Hf2Ru5B4 (#55) | r²SCAN | mean Bader effective charge Q_B of Hf 1.71 e | mean Bader effective charge Q_B of Ru -0.40 e | mean Bader effective charge Q_B of B -0.35 e
YMg9Ag3 (#12) | r²SCAN | mean Bader effective charge Q_B of Y 1.38 e | mean Bader effective charge Q_B of Mg 1.04 e | mean Bader effective charge Q_B of Ag -3.58 e
Rb4Nb2Si8O23 (#2) | r²SCAN | mean Bader effective charge Q_B of Rb 0.90 e | mean Bader effective charge Q_B of Nb 2.92 e | mean Bader effective charge Q_B of Si 3.34 e | mean Bader effective charge Q_B of O -1.57 e
ZnTc2O8 (#164) | r²SCAN+rVV10 | mean Bader effective charge Q_B of Zn 1.54 e | mean Bader effective charge Q_B of Tc 2.65 e | mean Bader effective charge Q_B of O -0.85 e
NdMg2Cu9 (#194) | r²SCAN | mean Bader effective charge Q_B of Nd 1.49 e | mean Bader effective charge Q_B of Mg 1.55 e | mean Bader effective charge Q_B of Cu -0.51 e
SrEu2SbI3 (#123) | r²SCAN+rVV10 | mean Bader effective charge Q_B of Sr 1.47 e | mean Bader effective charge Q_B of Eu 1.40 e | mean Bader effective charge Q_B of Sb -1.88 e | mean Bader effective charge Q_B of I -0.80 e
ZrPt9Sb2 (P4/mmm) | r²SCAN | mean Bader effective charge Q_B of Zr 1.98 e | mean Bader effective charge Q_B of Pt -0.42 e | mean Bader effective charge Q_B of Sb 0.89 e
Co3Rh3Pt2 (#47) | r²SCAN | mean Bader effective charge Q_B of Co 0.51 e | mean Bader effective charge Q_B of Rh -0.10 e | mean Bader effective charge Q_B of Pt -0.62 e
Mg3Ru2RhSn3 (#189) | r²SCAN | mean Bader effective charge Q_B of Mg 1.57 e | mean Bader effective charge Q_B of Ru -1.17 e | mean Bader effective charge Q_B of Rh -2.04 e | mean Bader effective charge Q_B of Sn -0.11 e
Y5Ga2Sb (#140) | r²SCAN | mean Bader effective charge Q_B of Y 1.36 e | mean Bader effective charge Q_B of Ga -2.19 e | mean Bader effective charge Q_B of Sb -2.13 e
SrPdAgZn (#160) | r²SCAN | mean Bader effective charge Q_B of Sr 1.39 e | mean Bader effective charge Q_B of Pd -0.93 e | mean Bader effective charge Q_B of Ag -0.56 e | mean Bader effective charge Q_B of Zn 0.11 e
Y2CuGa2Ge (#187) | r²SCAN | mean Bader effective charge Q_B of Y 1.71 e | mean Bader effective charge Q_B of Cu -0.64 e | mean Bader effective charge Q_B of Ga -0.80 e | mean Bader effective charge Q_B of Ge -1.19 e
Hf2TiGa (#123) | r²SCAN | mean Bader effective charge Q_B of Hf 0.42 e | mean Bader effective charge Q_B of Ti 0.64 e | mean Bader effective charge Q_B of Ga -1.48 e
Ba3SnTeS4 (#63) | r²SCAN+rVV10 | mean Bader effective charge Q_B of Ba 1.49 e | mean Bader effective charge Q_B of Sn 1.55 e | mean Bader effective charge Q_B of Te -1.37 e | mean Bader effective charge Q_B of S -1.16 e
Au4InSn3 (#13) | r²SCAN | mean Bader effective charge Q_B of Au -0.77 e | mean Bader effective charge Q_B of In 0.77 e | mean Bader effective charge Q_B of Sn 0.78 e
BaPtZn4 (Pmma) | r²SCAN | mean Bader effective charge Q_B of Ba 1.20 e | mean Bader effective charge Q_B of Pt -1.29 e | mean Bader effective charge Q_B of Zn 0.02 e
LaBi3S6 (P21/m) | r²SCAN+rVV10 | mean Bader effective charge Q_B of La 1.92 e | mean Bader effective charge Q_B of Bi 1.38 e | mean Bader effective charge Q_B of S -1.01 e
Gd10C4Cl17 (P-1) | r²SCAN+rVV10 | mean Bader effective charge Q_B of Gd 1.85 e | mean Bader effective charge Q_B of C -1.43 e | mean Bader effective charge Q_B of Cl -0.75 e
TlCuCoCl5 (P1) | r²SCAN+U+rVV10 | mean Bader effective charge Q_B of Tl 0.78 e | mean Bader effective charge Q_B of Cu 1.02 e | mean Bader effective charge Q_B of Co 1.23 e | mean Bader effective charge Q_B of Cl -0.61 e
RbPaWO6 (#74) | r²SCAN | mean Bader effective charge Q_B of Rb 0.93 e | mean Bader effective charge Q_B of Pa 3.02 e | mean Bader effective charge Q_B of W 3.21 e | mean Bader effective charge Q_B of O -1.19 e
KMgInCl4 (#11) | r²SCAN+rVV10 | mean Bader effective charge Q_B of K 0.86 e | mean Bader effective charge Q_B of Mg 1.71 e | mean Bader effective charge Q_B of In 0.82 e | mean Bader effective charge Q_B of Cl -0.85 e
CuNi5S8 (#216) | r²SCAN | mean Bader effective charge Q_B of Cu 0.60 e | mean Bader effective charge Q_B of Ni 0.73 e | mean Bader effective charge Q_B of S -0.53 e
RbBi3O4Cl2 (#38) | r²SCAN | mean Bader effective charge Q_B of Rb 0.84 e | mean Bader effective charge Q_B of Bi 1.89 e | mean Bader effective charge Q_B of O -1.23 e | mean Bader effective charge Q_B of Cl -0.79 e
Na2Ni(SeO3)2 (#147) | r²SCAN+U | mean Bader effective charge Q_B of Na 0.90 e | mean Bader effective charge Q_B of Ni 1.37 e | mean Bader effective charge Q_B of Se 1.96 e | mean Bader effective charge Q_B of O -1.18 e
RaN (#12) | r²SCAN+rVV10 | mean Bader effective charge Q_B of Ra 1.27 e | mean Bader effective charge Q_B of N -1.27 e
NiPt2 (C2/m) | r²SCAN | mean Bader effective charge Q_B of Ni 0.47 e | mean Bader effective charge Q_B of Pt -0.24 e
VFe3Si4 (#146) | r²SCAN | mean Bader effective charge Q_B of V 0.90 e | mean Bader effective charge Q_B of Fe -0.22 e | mean Bader effective charge Q_B of Si -0.06 e
CoIr5 (#12) | r²SCAN | mean Bader effective charge Q_B of Co 0.54 e | mean Bader effective charge Q_B of Ir -0.11 e
TaV(PO4)3 (#161) | r²SCAN+U | mean Bader effective charge Q_B of Ta 3.18 e | mean Bader effective charge Q_B of V 2.38 e | mean Bader effective charge Q_B of P 3.92 e | mean Bader effective charge Q_B of O -1.44 e
Rb3YAc2O6 (#12) | r²SCAN | mean Bader effective charge Q_B of Rb 0.80 e | mean Bader effective charge Q_B of Y 2.18 e | mean Bader effective charge Q_B of Ac 2.17 e | mean Bader effective charge Q_B of O -1.49 e
Cs2CuBr2Cl2 (#64) | r²SCAN+U+rVV10 | mean Bader effective charge Q_B of Cs 0.85 e | mean Bader effective charge Q_B of Cu 0.92 e | mean Bader effective charge Q_B of Br -0.65 e | mean Bader effective charge Q_B of Cl -0.67 e
Pd3Pt2Zn2 (#12) | r²SCAN | mean Bader effective charge Q_B of Pd -0.08 e | mean Bader effective charge Q_B of Pt -0.51 e | mean Bader effective charge Q_B of Zn 0.63 e